Simulation summary

Ba3Sr3O2Se4 (C2) by HSE06 -> computed smallest direct gap 3.066 eV
orthorhombic Y4GaN5 (Immm, orthorhombic) by r2SCAN -> computed smallest direct gap 1.361 eV
Cd3Zn5S8 (P3m1) by r2SCAN -> computed smallest direct gap 1.838 eV
Pt2Cu2AsPS4 (Cm) by HSE06 (remark: doubtful) -> computed smallest direct gap 1.326 eV
cubic calcium metasilicate perovskite, +3% biaxial strain parallel to (110) by optPBE-vdW -> computed smallest direct gap 3.644 eV
SiSe2 (Ibam), at 6 GPa by GW (G₀W₀@HSE06) -> computed smallest direct gap 3.009 eV
phenacite-type germanium nitride, -2% biaxial strain parallel to (10-10) by AM05 -> computed smallest direct gap 2.396 eV
monoclinic K2NaH2F (Cm, monoclinic), +2.4% biaxial strain parallel to (001) by evGW0@r2SCAN -> computed smallest direct gap 6.643 eV
trigonal Ba3SeTe2 (P-3m1, trigonal), lattice parameters set to Pb3SeTe2 values by HSE06 -> computed smallest direct gap 1.936 eV
monoclinic YScIn2N4 (P2/m, monoclinic), -1.2% biaxial strain parallel to (001) by TM -> computed smallest direct gap 2.136 eV
rhombohedral ordered Cd0.25Zn0.75Te (R3m, rhombohedral) by HSE06 -> computed smallest direct gap 1.816 eV
hexagonal NaAlSbH (P6_3mc, hexagonal), lattice parameters set to NaAlAsH values by GW (G₀W₀@HSE06) -> computed smallest direct gap 3.795 eV
orthorhombic Li2SnSe3 (Imm2, orthorhombic) by LAK -> computed smallest direct gap 1.623 eV
monoclinic Rb2LuSbTe4 (P2/m, monoclinic) by PBEsol -> computed smallest direct gap 1.264 eV
trigonal Zr2SnS5Se (P3m1, trigonal) by r2SCAN+D3(BJ) -> computed smallest direct gap 1.364 eV
K2SiP2 (Ibam) by HSE06 -> computed smallest direct gap 2.554 eV
orthorhombic SnPb3STe3 (Pmm2, orthorhombic) by PBEsol (remark: doubtful: the gap is so narrow that the bands may be crossed or inverted) -> computed smallest direct gap 0.164 eV
monoclinic IrSiSe (P2_1/c, monoclinic), lattice parameters set to IrSiTe values by PBEsol -> computed smallest direct gap 0.967 eV
trigonal Sn3S2Se4 (P-3m1, trigonal) by HSE12s -> computed smallest direct gap 1.627 eV
Y2SiMoO8 (I-4) by LDA -> computed smallest direct gap 2.488 eV
Ag3ZrF7 (Cm) by PBE0 -> computed smallest direct gap 4.273 eV
orthorhombic copper(I) dicyanamide (Cmcm, orthorhombic), +2% (001) biaxial strain, out-of-plane dimension fixed by rVV10 -> computed smallest direct gap 2.354 eV
tetragonal ordered Na0.5K0.5CdAs (P4mm, tetragonal) by HSE06 -> computed smallest direct gap 0.594 eV
orthorhombic RbO2Cl (Cmcm, orthorhombic), +1% (001) biaxial strain, out-of-plane dimension fixed by N12-SX -> computed smallest direct gap 4.837 eV